Calculated properties

crystal & system & method & mean Ni–N bond distance across the interface between added atoms and substrate [angstrom] & mean Si–N bond distance across the interface between added atoms and substrate [angstrom] \\
\hline
Si-terminated fluorite NiSi2(111) with 7.3 N atoms per nm², deposited at random and annealed & mean of 2 samples, cut with its top layer 0.78 Å above the next (Ni) layer, 151 Å² surface cell & r²SCAN & 2.07 & 1.71 \\